crystal & space group & method & energy of mixing ΔE$_{mix}$ (reference states: CaMg$_{2}$PAs and CaMg$_{2}$SbAs, both in space group P3m1) [meV/atom] \\
\hline
trigonal Ca$_{3}$Mg$_{6}$Sb$_{2}$PAs$_{3}$ & P31m, trigonal & hybrid DFT (HSE06) & 3.258 \\